Simulation summary

Crystal  Symmetry  Case  Functional  Remark  Result
α-aluminum(III) oxide  -  platinum in an interstitial position (Ptᵢ), ground-state structure at each charge state q  HSE  the supercell may bias an open shell's anisotropy; not checked against measurements  gradient of formation energy against tensile biaxial strain, (001) plane, charge +1, p-type limit (E_F at VBM) -391 meV/%; rate of change of the formation energy with uniaxial-stress tensile strain along [100], q = +1, Fermi energy at the valence band edge, lowest value over orientations -147 meV/%; max ∂E_form/∂ε for [100] uniaxial stress, tension positive, maximum taken over orientations, charge state q = +1, ε_F = VBM -125 meV/%
beta-trisilicon tetranitride  #176  substitutional iridium impurity at the silicon site (Ir_Si), ground-state structure at each charge state q  r²SCAN  the spin is unsure; the supercell may bias an open shell's anisotropy; not checked against measurements  gradient of formation energy against tensile biaxial strain, (001) plane, charge -1, p-type limit (E_F at VBM) -177 meV/%; rate of change of the formation energy with uniaxial-stress tensile strain along [100], q = -1, Fermi energy at the valence band edge, lowest value over orientations -192 meV/%; max ∂E_form/∂ε for [100] uniaxial stress, tension positive, maximum taken over orientations, charge state q = -1, ε_F = VBM 27 meV/%
magnesium monoxide (MgO)  -  magnesium-site vacancy (V_Mg), ground-state structure at each charge state q  DD-r2SCAN  the supercell may bias an open shell's anisotropy; not checked against measurements  min. slope of formation energy vs. (001) biaxial tensile strain across orientational variants of the defect, charge 0 -85 meV/%; maximum dE_f/dε over defect orientations for biaxial tensile strain in the (001) plane, charge state 0 -22 meV/%; minimum ∂E_form/∂ε over orientations, uniaxial tension along [110] with lateral relaxation, charge state 0 -40 meV/%; strain derivative of the defect formation energy for uniaxial stress along [110] (tensile strain positive), charge state 0, maximum over defect orientations -10 meV/%
monoclinic HfO2  P21/c  Al on Hf's site next to a vacancy of O, in its lowest form at each charge  DD-r2SCAN  the supercell may bias an open shell's anisotropy; not checked against measurements  dE_f/dε for biaxial strain in the (001) plane, tension positive, q = 0 118 meV/%; dE_f/dε (uniaxial stress ∥ [100], tensile ε > 0, q = 0) 8 meV/%